DFT results

We ran LDA on a 2D form of ReSSe [P-3m1] (N = 4 layers) and found that its density of states within about 0.2 eV of the Fermi energy is 0.652 states/eV per atom. When the (010) surface of MgZn3O4 [Cm] (8.1 Å film) is calculated with PBEsol, the EA is 4.17 eV.